DFT results

[r2SCAN meta-GGA] MnCo2Ga5 [R-3m]: D_calc = 7.20 g/cm³, decomposition energy ΔEd (compound minus competing phases) = 110 meV/atom, cohesive energy = 3.46 eV/atom, total DOS at the Fermi energy = 0.61 per eV per atom
[r2SCAN meta-GGA] HfTaFe4Sn2 [P4/mmm]: D_calc = 11.26 g/cm³, decomposition energy ΔEd (compound minus competing phases) = 68 meV/atom, cohesive energy = 5.00 eV/atom, total DOS at the Fermi energy = 0.52 per eV per atom